First-principles data

compound	space group	functional	remark	ΔEf [eV/atom]
Sc2Ir3Ga	R-3m	DFT (r2SCAN)	-	-0.89
Ga₂TeS₄	C2/m	rVV10	-	-0.54
VSi₂C₃	P3m1	DFT (PBEsol)	-	-0.02
Lu₂GeMoO₈	I4̄	DFT (r2SCAN)	-	-2.88
In₂GaP₂As	C2	DFT (r2SCAN)	-	-0.40
TiAgZn2	Fm-3m	DFT (r2SCAN)	-	-0.08
BaPdN	P4₂/mmc	MACE-MPA-0 (machine-learned potential)	-	-0.42
RbAlBr₆	P1	DFT (r2SCAN)	-	-1.33
Ga₂Al₂BN₅	Imm2	hybrid DFT (HSE06)	-	-0.86
PoGa2S4	I4/m	DFT (PBEsol)	-	-0.53
La₂ZnGa₃Al₄	P4̄m2	vdW-DF3-opt1	-	-0.48
MgHg₄S₅	I4̄m2	PET-MAD-S 1.6 (machine-learned potential)	-	-0.51
La₂AgAu	R3m	WC	-	-0.23
GaAl5Sb3As3	P3m1	DFT (r2SCAN)	-	-0.37
SrZnP	C2/m	DFT (r2SCAN)	-	-0.89
In₄AlP₂As₃	R3m	PET-OMat-S (machine-learned potential)	-	-0.27
Rb2MgH4	I4/mmm	DFT (LDA)	-	-0.38
Mo₂WH₃	Cmcm	r²SCAN-L	-	0.05
MgCu₂B₂	I4/mmm	DFT (r2SCAN)	-	0.08
Sr₂ZnAsBi	Cmc2₁	optB88-vdW	doubtful: it includes the strain energy of another functional's geometry	-0.88
Ag₂CdGeS₂Te₂	C2	r²SCAN+D3(BJ)	doubtful: it includes the strain energy of another functional's geometry	-0.31
AgBiO₂	R3̄m	DFT (r2SCAN)	-	-0.76
BaIn₂P₂	R3̄m	DFT (r2SCAN)	-	-0.76
YIn₂Ga₂N₅	Imm2	DFT (PBEsol)	-	-0.45